Computed values

According to r²SCAN-D4//ωB97X-D3(BJ), the gas-phase dissociative ionization e⁻ + InMe(dmae) → InMe⁺ + dmae + 2 e⁻ (dmae: 2-dimethylaminoethoxo) (remark: not checked against measurements) has a thermochemical threshold energy at 0 K of 9.51 eV. According to rev-vdW-DF2, adsorbed Mo[N(CH<sub>3</sub>)<sub>2</sub>]4 on the silicon-terminated (110) surface of Mo<sub>3</sub>Si (remark: this method missed its lab check on binding energies; an adsorbed state has a lower form, perhaps behind a barrier) has a harmonic free energy of adsorption at 10 Pa (200 °C) of 0.16 eV, a harmonic free energy of adsorption at 10 Pa (300 °C) of 0.44 eV and a harmonic free energy of adsorption at 10 Pa (400 °C) of 0.71 eV. According to rev-vdW-DF2, Ir(C2H4)Cp adsorbed on Al/Ir-terminated IrAl(110) has a shortest bond from adsorbate Ir to surface Al of 2.41 Å, a shortest bond from adsorbate Ir to surface Ir of 2.77 Å, a shortest bond from adsorbate C to surface Ir of 2.22 Å, a shortest bond from adsorbate C to surface Al of 2.41 Å, a longest Ir-C bond length within the adsorbate of 2.20 Å and a longest C-C bond length within the adsorbate of 1.52 Å. At the r²SCAN+rVV10 level, the etch step (*Ge)3GeH + HF(g) → (*Ge)2GeHF + *GeH (HF breaking the Ge-Ge back bond) on Ge(111), with one H on each top Ge atom (1.25 nm² cell) (remark: its k-points omit Γ, so the gap may be too wide) shows a highest occupied level of the slab (before the step, relative to vacuum) of -4.69 eV and a lowest unoccupied level of the slab (before the step, relative to vacuum) of -3.21 eV. According to r²SCAN on r²SCAN+rVV10 geometries, an O atom (in ClMoO2; bonded to Mo, and to 3 Co of the surface) of reacted MoO2Cl2 (split into ClMoO2 (on Co) and Cl (on Co)) on bare Co(0001) (coverage 1.19 per nm²) (remark: other products may be lower) has a Bader charge of O (ground state) of -1.06 e, a Bader charge of O (with the core hole, counting its charge) of -0.74 e and an adsorbate's gain of Bader electrons with the core hole (which overstates the charge transfer) of 0.82. According to DD-PBE0 on HSE06 geometries, a carbon divacancy (VC–VC) in 4H-SiC (4H polytype, charge +1, spin 1/2, on the hexagonal site of C and the quasi-cubic site of C, about Cs symmetry, nucleus: Si with 3 C at 1.87 to 1.91 Å and 1 Si at 2.62 Å, with the most spin, mean of 2 alike) has a net spin on the atom (in its Voronoi cell) of 0.226 electrons. At the r²SCAN + a Boltzmann size-effect model level, YNi<sub>2</sub>Ge<sub>2</sub> (yttrium nickel germanide) (space group I4/mmm, tetragonal) (monocrystalline, zero surface specularity, mean over crystallographic orientations) (remark: not checked against measurements; its bulk resistivity comes from a calculation that missed its lab check) shows a thin-film resistivity at 295 K (5 nm thick) of 37.0 μΩ cm, a thin-film resistivity at 295 K (10 nm thick) of 30.7 μΩ cm, a thin-film resistivity at 295 K (20 nm thick) of 27.4 μΩ cm and a thin-film resistivity at 295 K (50 nm thick) of 25.5 μΩ cm. At the TASK on r²SCAN geometries level, GaAs (F-43m) with C on 1.56% of the As sites (3.4×10²⁰ cm⁻³) (periodic array of neutral dopants, at the undoped r2SCAN lattice, no spin-orbit coupling) (remark: the same calculation in HSE06 missed its lab check) shows a rise of the absorption edge of 0.170 eV, an optical effective mass of the holes of 0.392 m_e and a unscreened plasma energy of 1.10 eV. At the r²SCAN+rVV10//rev-vdW-DF2 level, the reaction Mo((CH3)3CN)2(N(CH3)2)* → Mo((CH3)3CN)2* + N(CH3)2* on Si-terminated hexagonal MoSi2(10-11) (remark: this method puts whole depositions too far uphill) shows a reaction energy (each species adsorbed separately) of -0.62 eV. At the r²SCAN+rVV10 level, wurtzite Al0.75Sc0.25N with Hf on 18.8% of the cation sites and compensating vacancies on 6.25% of the cation sites (stress-free, one quasi-random Al24Sc12Hf9N48 cell) shows a longitudinal sound speed along c at open circuit of 6.66 km/s. According to G0W0 from r²SCAN + r²SCAN relaxation energies, a carbon substitutional on silicon (CSi) in beta-Si<sub>3</sub>N<sub>4</sub> (remark: a charge may not be stable; the host's gap may be too narrow; not converged with the cell's size; not checked against measurements) has a transition level above valence band (0/-1) of 4.84 eV and a transition level above valence band (-1/-2) of 4.63 eV. According to DFT-PBEsol, B on In's site in zinc-blende InAs (space group F-43m) (neutral) has a distance from B to As (the 4 nearest As) of 2.18 Å. According to RPBE, a Si dangling bond (backed by three Si, a model of the Pb1 centre) near the interface of SiO2 on Si(001) (0.6 Å into the Si from interface 2, total charge 0, reaction: Si• + H2 → Si-H + H) (remark: one path at one site in one model; the same calculation in HSE06 missed its lab check) has a forward barrier of 1.13 eV. According to DFT (r2SCAN), Sn on Ga's site with added F near the interface of amorphous Al2O3 on amorphous InGaZnO4 (6.9 Å into the amorphous InGaZnO4 from interface 1) (remark: one site in one model; shallow levels aren't counted; includes a wider rearrangement of the stack) has a stable charge across the gap of amorphous InGaZnO4 of 0.00 e. At the transition-state theory on r²SCAN+rVV10 level, an isolated Cu adatom on a pseudomorphic W monolayer on Ru(0001) (remark: not checked against measurements; the added element's arrangement is assumed) shows a rate per path of hopping in the easiest direction (25 °C) of 6.1e+10 s⁻¹. At the ωB97X-D3(BJ) level, the gas-phase reaction Hf(CH3)2Cp2 + SiF(OH)(OSiH3)2 → Hf(OSiF(OSiH3)2)(CH3)Cp2 + CH4 (second reactant: a molecular model of a silanol beside a fluoride; surface modeled: silica) shows a reaction entropy at 298 K and 1 bar of -75.2 J/(mol K) and a zero-point contribution to the reaction enthalpy of 4.0 kJ/mol. At the transition-state theory on PBE0-D3(BJ) level, the gas-phase reaction PH2(iBu) → PH + isobutane (remark: not checked against measurements; the products need a change of spin) shows a log10 of the high-pressure rate constant in s⁻¹ (200 °C) of -15.0, a log10 of the high-pressure rate constant in s⁻¹ (300 °C) of -10.0 and a log10 of the high-pressure rate constant in s⁻¹ (400 °C) of -6.5. According to r²SCAN+rVV10, layered hexagonal (held flat) GaN with Y on 8.33% of the cation sites (clamped to the wurtzite phase's (0001) plane at +3% biaxial strain, one quasi-random Ga44Y4N48 cell) has a volume per cation site of 22.99 Å³, a c/a ratio of 1.440 and a mean in-plane stress (positive if tensile) of -3.9 GPa. According to ωB97M-V//r²SCAN+rVV10, the reaction O-[C6H11]* + HfCl4 → O-HfCl3* + [C6H11]Cl at a full inhibitor layer of 3-hexyne (bound by hexyne + H* → C6H11*; 2.5 per nm²) on a-HfO<sub>2</sub> (6.7 OH/nm²) (1.19 nm² of surface per supercell) (remark: not checked against measurements; from a constrained structure, not a true saddle; one patch of a glass that a learned potential made) has a transition-state energy (relative to the separated reactants) of 0.41 eV and an activation barrier (from the adsorbed state) of 2.40 eV. At the transition-state theory on optB88-vdW//r²SCAN+rVV10 level, the reaction APTES → C9H22NO3Si* + H* (by C-H scission; APTES = (3-aminopropyl)triethoxysilane) on bare W(110) slab (1.13 nm² periodic slab, gas held at 10 Pa) (remark: r2SCAN+rVV10 missed its lab check on sticking probabilities; with estimated vibrations) shows a Arrhenius activation energy of the reaction from the adsorbed state (250 °C) of 0.39 eV, a log10 of the rate constant of the reaction from the adsorbed state in s⁻¹ (250 °C) of 9.0, a log10 of the reverse rate constant in s⁻¹ (250 °C) of 3.4 and a log10 of the reaction probability per collision (250 °C) of 0.0. According to rev-vdW-DF2, an isolated Al adatom on H-terminated Si(100)-(2×1) (one H per dimer atom) (remark: the same calculation in r2SCAN+rVV10 missed its lab check on barriers) has a hopping diffusion barrier in the easiest direction of 0.089 eV and a hopping diffusion barrier in the second easiest direction of 0.296 eV. According to HISS, O interstitial in amorphous In-Ga-Zn-O (In:Ga:Zn = 3:1:1) (incorporated as peroxide when the defect charge is 0, one O forming bonds of 2.11 and 2.11 Å to In, the other of 2.06 Å to Zn and 2.15 Å to In) (remark: a learned potential made the glass; not checked against measurements, and a related check on crystals missed; one site in one model) has a transition level below conduction band (0/-2) of 1.17 eV and a transition level above valence band (0/-2) of 1.94 eV. At the DFT-PBEsol level, (Ba, H) co-doped anatase TiO<sub>2</sub> (1 Ba_Ti + 2 H_i in 16 f.u.) (lowest-energy arrangement identified, zero stress, space group C2, ideal anatase setting with a ≤ b, monodomain, clamped (constant-strain) response at 0 K) (remark: the same calculation in r2SCAN+rVV10 missed its lab check) shows a permittivity between fields of ±1 MV/cm (along b) of 44.3, a polarization induced by 1 MV/cm (along b, in the stiffer sense) of 3.82 μC/cm², an energy density stored at 1 MV/cm (along b, in the stiffer sense) of 1.90 J/cm³, a polarization induced by 1 MV/cm (along b, in the softer sense) of 3.84 μC/cm² and an energy density stored at 1 MV/cm (along b, in the softer sense) of 1.91 J/cm³. At the DFT-PBEsol level, the platinum self-interstitial (Pt<sub>i</sub>) in Pt<sub>2</sub>Al<sub>3</sub> intermetallic (space group P-3m1, trigonal) (remark: not checked against measurements) shows an effective formation energy (stoichiometric crystal at 300 °C) of 1.21 eV. At the r²SCAN+rVV10 level, the reaction Al-O + H2O → Al-OH + H-O of one molecule with one Al-O bond in amorphous Al2O3 (at one 1.83 Å bond picked for a low transition state and for a low product, with the attacked Al bonded to 5 O, and the leaving O to 3 Al at angles of 118° and 148° to the bond) (remark: not checked against measurements; a learned potential made the glass; other bonds change too; the search is unsure in glasses with a metal; includes a lasting rearrangement of the glass) shows an energy of the molecule beside the bond before it reacts (relative to the free gas and the empty glass) of -1.05 eV. At the B2GP-PLYP-D3(BJ)//ωB97X-D3(BJ) level, the gas-phase ion-pair formation e⁻ + GaCpMe2 → GaMe2⁺ + Cp⁻ + e⁻ (remark: not checked against measurements) shows a thermochemical threshold energy at 0 K of 7.09 eV. According to DFT (LDA), antipolar orthorhombic (Pbca) Hf0.5Zr0.5O2 with Ca on 3.12% of the cation sites and compensating vacancies on 1.56% of the O sites (clamped to the polar phase's (001) plane at -1% biaxial strain, in its own lowest orientation, one quasi-random Zr16Hf15CaO63 cell) (remark: not checked against measurements) has a shortest edge of the pseudocubic cell of 4.951 Å, a middle edge of the pseudocubic cell of 5.065 Å and a longest edge of the pseudocubic cell of 5.147 Å. According to r²SCAN with semicore states, a Zn atom (bonded to 5 O at 2.00 to 2.17 Å) in amorphous phase of In-Ga-Zn-O with 1:1:2 cation stoichiometry (pristine, quenched model 2) (remark: such values missed their lab check; a learned potential made the glass) has a quadrupole coupling C_Q of ⁶⁷Zn of 21.7 MHz. According to hybrid DFT (HSE06), N on O's site in amorphous InGaZnO4 of low density (5.53 g/cm³) (mean over 3 sites with 2 In + 1 Ga + 1 Zn around the defect's anion, Fermi level at the conduction band minimum, against ½N2 and ½O2) (remark: a learned potential made the glass; not checked against measurements, and a related check on crystals missed) has a formation energy (charge -1) of 3.67 eV. According to DFT (r2SCAN), an O atom (bonded to 1 In and 3 Zn; 3.82 Å from the defect) at an O vacancy holding one H (charge +1; as H on metal; the missing O was bonded to 1 In and 3 Zn; nearest metals Zn at 1.9 Å, Zn at 2.0 Å, In at 2.4 Å, Zn at 2.8 Å and Zn at 3.1 Å) in amorphous In-Zn oxide (In:Zn = 1:5) (remark: such values missed their lab check; a learned potential made the glass) has a quadrupole coupling C_Q of ¹⁷O of -2.61 MHz and a field-gradient asymmetry η of 0.29. At the G0W0 from r²SCAN + r²SCAN relaxation energies level, a bismuth substitutional on hafnium (BiHf) in ordered Hf<sub>0.5</sub>Zr<sub>0.5</sub>O<sub>2</sub> (space group Cmmm, orthorhombic) (remark: spin-orbit coupling matters here, and is left out; the host's gap may be too narrow; not converged with the cell's size; not checked against measurements) shows a transition level above valence band (+1/-1) of 1.92 eV. At the optB88-vdW//rev-vdW-DF2 level, splitting of chemisorbed SiClOH into adsorbed SiOH and a chlorine adatom on Si-terminated WSi<sub>2</sub>(112) with the tetragonal structure (remark: not checked against measurements) shows a reaction energy (each species adsorbed separately) of -0.06 eV.